First-principles data

Task: estimate the CCSD(T) with measured sublimation enthalpies result for the reaction Mo(C6H6)(CO)3(g) + 6 O2(g) → Mo(s) + 6 CO2(g) + 3 CO(g) + 3 H2(g).
Answer: reaction enthalpy at 298 K -24.72 eV

Q: What does ωB97M-V with measured sublimation enthalpies give for solid ruthenium formation via RuF5(g) + 5/3 NH3(g) → Ru(s) + 5/6 N2(g) + 5 HF(g) (remark: this method missed its lab check)?
A: The reaction enthalpy at 298 K is -4.86 eV.

Q: What does CCSD(T) with measured sublimation enthalpies give for the reaction Ir(EtCp)(cod)(g) + 9/4 CH3OH(g) → Ir(s) + 15/2 C2H4(g) + 9/4 CO(g) (cod: 1,5-cyclooctadiene)?
A: The reaction enthalpy at 298 K is 4.73 eV.

Task: estimate the CCSD(T) with measured sublimation enthalpies result for the reaction Rh(C2H4)2Cp(g) + 15/2 HCHO(g) → Rh(s) + 2 C2H4(g) + 15/2 CO(g) + 5 CH4(g).
Answer: reaction enthalpy at 298 K -5.27 eV